{"formula": "TiSiC2", "sg": "Cm", "case": "at 3 GPa", "xc": "MACE-MPA-0 (machine-learned potential)", "volume per atom [Å³/atom]": 11.5}